Computed values

When AlEt3 adsorbed on bare Ge(100), with buckled dimers (p(2×2)) (coverage 0.78 per nm², reacted: split into AlC4H10 (on Ge) and C2H5 (on Ge), 1 Al-C bond opened) is calculated with rev-vdW-DF2//r2SCAN+rVV10 (remark: the same calculation in r2SCAN+rVV10 missed its lab check; counts from the monomer, though the vapour can be largely dimers; other products may be lower), the reactive chemisorption energy, gas-phase reference (negative = exothermic) is -1.89 eV.

We ran r2SCAN+rVV10 on ZnEt2 adsorbed on W(110), with half a layer of O in threefold hollows (2×1) (coverage 0.88 per nm², reacted: split into ZnC2H5 (on W) and C2H5 (on W), 1 Zn-C bond opened) (remark: not checked against measurements; other products may be lower) and found that its reactive chemisorption energy, gas-phase reference (negative = exothermic) is -2.14 eV.

When GeCl<sub>4</sub> on the 2×1 reconstructed Si(100) surface terminated by one H per dimer atom (coverage 0.85 per nm², reacted: split into GeCl3 (on Si) and Cl (on Si), 1 Ge-Cl bond opened) is calculated with r2SCAN+rVV10 (remark: not checked against measurements; other products may be lower), the reactive chemisorption energy, gas-phase reference (negative = exothermic) is -0.79 eV.

When HF on the bare TiN(100) surface (coverage 0.86 per nm², reacted: split into F (on Ti) and H (on Ti), 1 F-H bond opened) is calculated with rev-vdW-DF2 (remark: the same calculation in r2SCAN+rVV10 missed its lab check), the reactive chemisorption energy, gas-phase reference (negative = exothermic) is -1.33 eV.

When MeSO3H adsorbed on amorphous HfO2 with 6.7 OH per nm² (coverage 0.84 per nm², reacted: split into CH3SO3 (on Hf) and H (on O), 1 O-H bond opened) is calculated with rev-vdW-DF2//r2SCAN+rVV10 (remark: not checked against measurements; one small patch, and a learned potential made the glass; other products may be lower), the reactive chemisorption energy, gas-phase reference (negative = exothermic) is -1.95 eV.

We ran rev-vdW-DF2 on Si<sub>2</sub>H<sub>6</sub> on the bare RuAl(110) surface (coverage 1.00 per nm², reacted: split into 2 × SiH (on Ru) and 4 × H (on Ru), 4 Si-H and 1 Si-Si bonds opened) (remark: the same calculation in r2SCAN+rVV10 missed its lab check) and found that its reactive chemisorption energy, gas-phase reference (negative = exothermic) is -6.16 eV.

When ZrCp(NMe2)3 adsorbed on amorphous Al2O3 with 7.2 OH per nm² (coverage 0.45 per nm², reacted: ZrC11H24N3 (with H from the surface, on O)) is calculated with RPBE-D3//r2SCAN+rVV10 (remark: not checked against measurements; one small patch, and a learned potential made the glass; the surface is metastable, as it has a lower form; other products may be lower), the reactive chemisorption energy, gas-phase reference (negative = exothermic) is -2.34 eV.

When W(CO)<sub>6</sub> on clean Ta(110) (coverage 0.81 per nm², reacted: split into WC5O5 (on Ta) and CO (on Ta), 1 W-C bond opened) is calculated with r2SCAN+rVV10 (remark: this method missed its lab check; other products may be lower), the reactive chemisorption energy, gas-phase reference (negative = exothermic) is -9.87 eV.

We ran HSE06-D3//r2SCAN+rVV10 on HF adsorbate on bixbyite In<sub>2</sub>O<sub>3</sub>(111) bearing 3.4 bridging F per nm² from fluorination (coverage 0.56 per nm², reacted: split into F (on In) and H (on O), 1 F-H bond opened) (remark: not checked against measurements; other products may be lower) and found that its reactive chemisorption energy, gas-phase reference (negative = exothermic) is -1.10 eV.

We ran rev-vdW-DF2//r2SCAN+rVV10 on MoF<sub>6</sub> on the rutile TiO<sub>2</sub> (110) surface, bare (coverage 0.87 per nm², reacted: split into MoOF4 (with O from the surface, on O and Ti) and 2 × F (on Ti), 2 Mo-F bonds opened) (remark: not checked against measurements; depends on the slab's thickness; other products may be lower) and found that its reactive chemisorption energy, gas-phase reference (negative = exothermic) is -1.96 eV.

When BuSH adsorbed on bare NiSi(010), in the setting Pnma, whose b is the shortest axis (coverage 0.89 per nm², reacted: split into C4H9S (on Si) and H (on Si), 1 S-H bond opened) is calculated with rev-vdW-DF2 (remark: not checked against measurements; the thin slab distorts; the surface is metastable, as it has a lower form; other products may be lower), the reactive chemisorption energy, gas-phase reference (negative = exothermic) is -2.25 eV.

When SiF<sub>4</sub> on clean monoclinic ZrO<sub>2</sub>(-111) (coverage 0.75 per nm², reacted: split into SiF3 (on O and Zr) and F (on Zr), 1 Si-F bond opened) is calculated with r2SCAN+rVV10 (remark: not checked against measurements; other products may be lower), the reactive chemisorption energy, gas-phase reference (negative = exothermic) is -2.36 eV.